a-InGaZnO4 obtained at a quenching rate of 270 K ps⁻¹, Zn atom (bonded to 4 O at 1.91 to 2.07 Å), defect-free, quenched sample 6
functional: LAK on r²SCAN geometries
remark: such values missed their lab check; a learned potential made the glass
⁶⁷Zn quadrupole coupling C_Q (eQV_zz/h): -15.1 MHz